First-principles data

[r2SCAN+rVV10] α-Al2O3(0001) (initially bare) at a coverage of 5.1 HBr/nm², lateral cell area of 1.37 nm² (remark: from a provisional projection): ICOHP_avg,before of retained Al–O back bonds for surface Al that ends up bonded to 1 added Br = -6.94 eV, final-state average ICOHP of the unbroken back bonds to O of surface Al atoms having 1 added Br neighbours = -5.64 eV